DFT results

When Si migration by the vacancy mechanism in Rh in Fm-3m (path: the lowest for long-range travel, on Rh's site, paired with a vacancy of Rh) is calculated with RPBE, the barrier height for migration is 1.03 eV.

When N migration by the interstitial mechanism in MgO in Fm-3m (path: the lowest for long-range travel, charge -1) is calculated with hybrid DFT (HSE06) (remark: not checked against measurements), the barrier height for migration is 1.44 eV.

We ran PBEsol on r2SCAN geometries on vacancy-mediated migration of Mo in TaSi2 in P6_222 (substituting for Ta, as a complex with a vacant Ta site) (remark: not checked against measurements; an upper bound; a lower path may be missing; activation energies built on it missed their lab check) and found that its Em along [001] is 5.74 eV, its upper bound on the barrier to 3D long-range migration, Em is 5.82 eV and its maximum saddle-point energy of the dopant-moving jumps, with the lowest dopant–vacancy pair as zero is 5.66 eV.

When W migration by the interstitial mechanism in wurtzite GaN in P63mc (path: the lowest for long-range travel within one plane, charge +2) is calculated with DFT (PBEsol) (remark: not checked against measurements), the barrier height for migration is 0.94 eV.

We ran DFT (r2SCAN) on Ta-vacancy-assisted migration of Ta-site Mn in bcc Ta (path: the lowest for long-range travel) and found that its barrier height for migration is 1.09 eV.

When vacancy-mediated migration of Nb in Al3Sc in Pm-3m (substituting for Al, as a complex with a vacant Al site) is calculated with RPBE on r2SCAN geometries (remark: not checked against measurements; sensitive to the numerical settings; activation energies built on it missed their lab check), the barrier to long-range 3D migration is 1.30 eV and the maximum saddle-point energy of the dopant-moving jumps, with the lowest dopant–vacancy pair as zero is 1.30 eV.

We ran RPBE on an adatom of aluminum on the C15 Al2Ca(311) surface that ends in a plane of calcium (ideal surface with the energetically preferred termination) (remark: the same calculation in r2SCAN missed its lab check on pure metals' adatoms; a lower path may exist; this ideal face wouldn't be stable in equilibrium) and found that its activation energy for migration across [0-11] is 1.33 eV.

When Si_Rh-V_Rh pair in Rh2Si in Pnma is calculated with DFT (PBEsol) (remark: the same calculation in r2SCAN missed its lab check on diffusion in compounds), the migration barrier along c is 1.28 eV, the activation enthalpy for diffusion parallel to c, ΔHf + ΔHm, at stoichiometry and 300 °C is 5.20 eV and the migration barrier along the c axis relative to the lowest metastable state on the path is 1.27 eV.

We ran PBEsol on r2SCAN geometries on Co migration by the interstitial mechanism in Ti2AlC in P63/mmc (remark: not checked against measurements) and found that its migration barrier within the (001) plane is 0.56 eV, its upper bound on the barrier to 3D long-range migration, Em is 5.01 eV and its solution energy at the highest saddle point, relative to bulk Co is 1.23 eV.

We ran DFT (PBEsol) on diffusion of the interstitial C along the (211) twin boundary in θ-CuAl2 (remark: not checked against measurements) and found that its Em along [01-1] is 0.95 eV, its in-plane diffusion barrier normal to [01-1] is 0.95 eV, its lowest activation energy for migration along the boundary minus that in the bulk is 0.23 eV and its migration barrier in the easiest direction minus the bulk's, plus the segregation energy is -0.08 eV.

We ran HSE06 on r2SCAN geometries on Cu migration by the interstitial mechanism in TiB2 in P6/mmm (remark: not checked against measurements; a hybrid on so coarse a k-mesh is unreliable in a metal) and found that its migration barrier within the (001) plane is 1.12 eV.

We ran DFT (PBEsol) on the Zr adatom on Al/Zr-terminated CrB-type ZrAl(111) (ideal cut, lowest-energy termination) (remark: the same calculation in r2SCAN missed its lab check on pure metals' adatoms; uses lower magnetic states in which it wasn't relaxed) and found that its migration barrier parallel to [10-1] is 0.55 eV, its Ea of diffusion ∥ [10-1], formation energy included, stoichiometric crystal at 300 °C is 1.73 eV, its activation energy for migration across [10-1] is 1.35 eV and its diffusion activation energy Q = E_f + Em across [10-1], stoichiometric crystal at 300 °C is 2.53 eV.

When Si_Y-V_Y pair in YSi in Cmcm is calculated with RPBE (remark: the same calculation in r2SCAN missed its lab check on diffusion in compounds; a lower path may exist), the migration barrier along the a axis is 1.50 eV, the diffusion activation energy Q along the a axis, defect formation plus migration, stoichiometric composition at 300 °C is 5.66 eV, the Em (∥ a) from the lowest metastable minimum on the path is 1.38 eV, the migration barrier along b is 1.59 eV, the E_f + Em for diffusion along [010], stoichiometric crystal at 300 °C is 5.76 eV and the migration barrier along the b axis relative to the lowest metastable state on the path is 1.47 eV.

When interstitial Si (Si(i)) diffusion in HfO2 in Pca2_1 (path: the lowest for long-range travel along one line, charge 0) is calculated with hybrid DFT (HSE06) (remark: not checked against measurements), the barrier height for migration is 1.36 eV.

We ran DFT (r2SCAN) on interstitial C (C(i)) diffusion in BN in F-43m (path: the lowest for long-range travel, charge +2) (remark: not checked against measurements) and found that its barrier height for migration is 1.48 eV, its migration volume ΔVm = ∂Em/∂P is 0.5 Å3, its rate of change of the diffusion barrier with equibiaxial tensile strain in the (001) plane, lowest value over orientations is -80 meV/%, its strain derivative of the migration barrier for biaxial strain in the (001) plane (tensile positive), maximum over orientations is 107 meV/%, its minimum strain derivative of the migration barrier over orientations, uniaxial stress along [110] (tensile strain positive) is -138 meV/% and its largest (most positive) strain coefficient of the migration energy among orientations, under uniaxial tension along [110] is 62 meV/%.

When Ga-vacancy-assisted migration of Ga-site Hf in β-Ga2O3 in C2/m (path: the lowest for long-range travel along one line, charge -2) is calculated with hybrid DFT (HSE06) (remark: depends on the cell's size; not checked against measurements), the barrier height for migration is 2.57 eV, the migration volume ΔVm = ∂Em/∂P is 2.1 Å3, the strain derivative of the migration barrier for biaxial strain in the (001) plane (tensile positive) is 110 meV/% and the slope of the hopping barrier versus tensile strain for uniaxial loading along [100] is 97 meV/%.